Computed values

Q: What does BEEF-vdW on rescaled rev-vdW-DF2 geometries give for substitutional Ge at a top-layer Si site of Ni/Si-terminated NiSi(111) (b < a < c setting) (remark: the same calculation in rev-vdW-DF2 missed its lab check on pure metals)?
A: The Ge-for-Si substitution energy vs. solid germanium and silicon is -0.22 eV and the segregation energy relative to the equivalent site 4.9 Å below the surface (negative if this site is favored) is -0.71 eV.

Task: estimate the r²SCAN+rVV10 on rescaled rev-vdW-DF2 geometries result for Ge-doped Mo(100) (one substitutional Ge in the topmost layer) (remark: the same calculation in rev-vdW-DF2 missed its lab check on pure metals).
Answer: Ge-for-Mo substitution energy vs. solid germanium and molybdenum -1.79 eV and segregation energy relative to the equivalent site 4.6 Å below the surface (negative if this site is favored) -2.16 eV

Q: What does RPBE on rescaled rev-vdW-DF2 geometries give for N in place of one Cu atom in the top plane of the Cu(110) surface (N relaxes off the site) (remark: the same calculation in rev-vdW-DF2 missed its lab check on pure metals)?
A: The energy change on replacing one copper atom with nitrogen drawn from gaseous NH$_3$ less 3/2 H$_2$, the removed atom going to solid copper is 2.70 eV and the segregation energy relative to the equivalent site 3.7 Å below the surface (negative if this site is favored) is -1.11 eV.

Task: estimate the rev-vdW-DF2 result for the Si-terminated (112) slab of tetragonal MoSi$_2$ with F substituted at one Si site 4.4 Å below the surface (remark: this method missed its lab check on pure metals).
Answer: F_Si defect formation energy with chemical potentials fixed by gas-phase HF minus ½ H$_2$ for F and the elemental solid for Si 3.34 eV